DFT results

r2SCAN+rVV10 gives polar orthorhombic (space group No. 29) Hf0.5Zr0.5O2 co-substituted with Gd (12.5% of cation sites) and Ge (6.25% of cation sites) plus compensating O-site vacancies (3.12% of O sites) (stress-free, Hf13Zr13Gd4Ge2O62 SQS supercell, one configuration) an effective coordination number of gadolinium of 6.8, an average bond length of Gd of 2.322 Å, an effective coordination number of hafnium of 6.5, an average bond length of Hf of 2.125 Å, an effective coordination number of zirconium of 6.3 and an average bond length of Zr of 2.131 Å.
r2SCAN+rVV10 predicts that (Gd, Ta):ZrO2, antipolar orthorhombic Pbca, Gd/(all cations) = 6.25%, Ta/(all cations) = 6.25% (stress-free, Zr28Gd2Ta2O64 SQS supercell, one configuration) has an effective coordination number of gadolinium of 6.8, an average bond length of Gd of 2.295 Å, an effective coordination number of zirconium of 6.8, an average bond length of Zr of 2.150 Å, an effective coordination number of tantalum of 6.8 and an average bond length of Ta of 2.053 Å.